LAK ΔSCF on r²SCAN geometries predicts that a Ga atom (neighbours O at 1.84, 1.92, 1.95 and 2.11 Å; H at 1.66 Å; nearest metal Ga at 2.86 Å; 1.66 Å from the defect) at interstitial H (charge -1; as H on metal; nearest metals Ga at 1.7 Å, Zn at 1.9 Å, Ga at 2.5 Å, Ga at 2.6 Å and Ga at 3.2 Å) in amorphous mixed oxide of indium, gallium and zinc in the atomic proportions 1:4:1 (remark: not checked against measurements; a learned potential made the glass; usually not the lowest form at this charge; without the cell's charged background, about 0.2 eV higher per unit of positive charge) has a Ga 2p core-level shift (CLS) from the mean Ga binding energy in the pristine film of -0.52 eV.

HSE06 ΔSCF on r²SCAN geometries gives the gallium–aluminum complex (GaHf–AlHf) in hafnium zirconate (HfZrO4) in No. 7 (polar orthorhombic phase, Hf and Zr in alternate (001) planes, charge -2, atom: Ga with 6 O at 1.94 to 2.28 Å, part of the defect) (remark: such values missed their lab check, which had only other elements) a Ga 2p core-level binding energy shift relative to substitutional Ga on the Hf site in charge state -1 of -0.19 eV.

r²SCAN ΔSCF predicts that a Ga atom (with a share of the trapped electrons; neighbours O at 1.88, 1.90 and 1.91 Å; nearest metal Ga at 2.56 Å; 1.63 Å from the defect) at an O vacancy with one H 2.8 Å away (charge -1; as H on metal; the missing O was bonded to 2 Ga and 2 Zn; the metals nearest to the vacant site are Ga at 1.5 Å, Ga at 1.6 Å, Zn at 2.5 Å, Zn at 2.8 Å and Ga at 3.6 Å) in low-density a-InGaZnO4 (ρ = 5.24 g/cm³) (remark: not checked against measurements; a learned potential made the glass; metals trap two of the electrons, and in HSE06 such forms are almost never as stable as charge +1; without the cell's charged background, about 0.2 eV higher per unit of positive charge) has a Ga 2p core-level shift (CLS) from the mean Ga binding energy in the pristine film of -0.36 eV.

HSE06 ΔSCF on r²SCAN geometries predicts that a Ga atom (with a share of the trapped electrons; neighbours O at 1.85, 1.87 and 1.89 Å; nearest metal Ga at 2.39 Å; 3.36 Å from the defect) at interstitial H (charge -1; as a hydroxyl; nearest metals Ga at 2.3 Å, Ga at 2.5 Å, Ga at 2.6 Å, Zn at 2.7 Å and Ga at 2.9 Å) in amorphous Ga-Zn-O with Ga:Zn = 5:1 (remark: not checked against measurements; a learned potential made the glass; metals trap two of the electrons; without the cell's charged background, about 0.2 eV higher per unit of positive charge) has a Ga 2p core-level shift (CLS) from the mean Ga binding energy in the pristine film of -0.44 eV.

HSE06 ΔSCF on r²SCAN geometries gives a Ga atom (neighbours O at 1.86, 1.91, 1.93 and 1.98 Å; H at 1.80 Å; nearest metal Ga at 2.74 Å; 1.8 Å from the defect) at an O vacancy holding two H (charge +2; as one H on metal and a hydroxyl; the missing O was bonded to 1 In and 2 Ga; nearest metals Ga at 1.8 Å, Ga at 1.9 Å, In at 2.3 Å, Ga at 3.1 Å and Ga at 3.3 Å) in amorphous In-Ga-O with In:Ga = 1:5 (remark: not checked against measurements; a learned potential made the glass; without the cell's charged background, about 0.2 eV higher per unit of positive charge) a Ga 2p core-level shift (CLS) from the mean Ga binding energy in the pristine film of 0.37 eV.

r²SCAN ΔSCF on HSE06 geometries gives a Ga atom (bonded to 3 N at 1.87 to 1.89 Å; 6.6 Å from the defect's centre; 1.0 Å into the GaN from the interface at the Ga face (0001) of GaN) at an O vacancy with added H (charge +3; 1.6 Å into the amorphous SiO2 from the interface at the Ga face (0001) of GaN) in a stack of SiO2 on polar GaN surfaces (remark: atoms' shifts narrowly missed their lab check; one small model of the interface; atoms move off their sites; the passivant doesn't stay bonded at the defect) a Ga 2p core-level shift (CLS) referenced to the same atom in the defect-free cell of 1.16 eV.

LAK ΔSCF on r²SCAN geometries predicts that a Ga atom (neighbours O at 1.85, 1.87, 2.03 and 2.08 Å; H at 1.80 Å; nearest metal In at 3.20 Å; 1.8 Å from the defect) at an O vacancy holding one H (charge -1; as H on metal; the missing O was bonded to 2 In and 1 Ga; nearest metals Ga at 1.9 Å, In at 2.2 Å, In at 2.3 Å, In at 3.0 Å and In at 3.6 Å) in amorphous In-Ga-O with In:Ga = 2:1 (remark: not checked against measurements; a learned potential made the glass; it may ionize in a larger cell; metals trap two of the electrons, and in HSE06 such forms are almost never as stable as charge +1; includes a lasting rearrangement of the glass; without the cell's charged background, about 0.2 eV higher per unit of positive charge) has a Ga 2p core-level shift (CLS) from the mean Ga binding energy in the pristine film of 0.50 eV.

r²SCAN ΔSCF predicts that a Ga atom (neighbours O at 1.81, 1.82, 1.82 and 1.85 Å; nearest metal Zn at 3.14 Å) in amorphous Ga-Zn-O with Ga:Zn = 2:1 (defect-free, quenched sample 5) (remark: not checked against measurements; a learned potential made the glass) has a Ga 2p core-level shift (CLS) from the mean Ga binding energy in the pristine film of -0.27 eV.

r²SCAN ΔSCF predicts that a Ga atom (neighbours O at 1.82, 1.86 and 1.95 Å; H at 1.59 Å; nearest metal Zn at 2.95 Å; 1.59 Å from the defect) at an O vacancy holding one H (charge -1; as H on metal; the missing O was bonded to 2 Ga and 1 Zn; nearest metals Ga at 1.9 Å, Zn at 2.1 Å, Ga at 2.6 Å, Zn at 3.0 Å and Zn at 3.1 Å) in amorphous Ga-Zn-O with Ga:Zn = 1:1 (remark: not checked against measurements; a learned potential made the glass; metals trap two of the electrons; without the cell's charged background, about 0.2 eV higher per unit of positive charge) has a Ga 2p core-level shift (CLS) from the mean Ga binding energy in the pristine film of -0.15 eV.